Simulation summary

r2SCAN run on tetragonal Ba₂IrO₄ (I4/mmm, #139), (100) facet, 8.0 Å slab finished: electron work function = 3.11 eV
LDA run on NiAs-type scandium monotelluride, substitutional Hf on the Sc site (Hf_Sc), 1 out of 24 (remark: doubtful: it includes the strain energy of another functional's geometry) finished: substitution energy E_sub = 1.46 eV
PBEsol run on tetragonal WPt₆Ni (P4/mmm, #123) finished: average volume per atom = 14.5 Å3/atom
rev-vdW-DF2 run on tetragonal CdIn₂O₄ (cadmium indate) (I4₁/amd, #141), substitutional Te on the Cd site (Te_Cd), 1 out of 4 (remark: doubtful: it includes the strain energy of another functional's geometry) finished: substitution energy E_sub = 2.59 eV
PBEsol run on tetragonal FeCo₄Ga₃ (P4/mmm, #123), substitutional Os on the Fe site (Os_Fe), 1 out of 4 finished: electronic DOS in a window of about ±0.4 eV centered on the Fermi energy = 0.669 states/eV per atom, spin polarization ratio near the Fermi energy = -8.86 %, largest on-site spin moment = 2.778 μ_B
LDA run on orthorhombic TlPbBr₃ (Cmcm, #63) (remark: doubtful: it includes the strain energy of another functional's geometry) finished: E_form = -1.10 eV atom⁻¹
PBEsol run on Mg2Zn4S3Se3 (Pm), neutral Se vacancy (site 2 of 3), 24-atom cell, from the pure elements finished: defect formation enthalpy ΔHf = 3.66 eV
HSE06 run on hexagonal Bi₂Si₃O₉ (P6₃/m, #176), substitutional Pt on the Si site (Pt_Si), 1 out of 6 finished: calculated largest eigenvalue gap in the neighborhood of the Fermi level = 1.745 eV, calculated ε(lowest unoccupied) − ε(highest occupied) = 1.745 eV
PBEsol run on orthorhombic Sr₂Pt₄Zn₃Ga (C222, #21), substitutional Al on the Zn site (Al_Zn) (4-fold site), 1 out of 9 finished: substitution energy E_sub = -0.80 eV
LDA run on tetragonal Cs₂TeCl₄I₂ (I4/m, #87), neutral Cl-on-I antisite (Cl_I), 36-atom supercell, referenced to the pure elements (remark: doubtful: it includes the strain energy of another functional's geometry) finished: defect formation enthalpy ΔHf = -0.34 eV
HSE06 run on monoclinic BaSiSe₃ (C2/m, #12) finished: lattice constant a = 11.53 Å, unit-cell edge length b = 9.413 Å, cell parameter along the c axis = 5.440 Å, density = 4.539 g/cm3, average nearest-neighbor distance = 2.466 Å, lattice angle β of the conventional cell = 94.36 degrees
HSE12s run on tetragonal KHBr₂ (I4/mcm, #140) finished: calculated band gap = 5.64 eV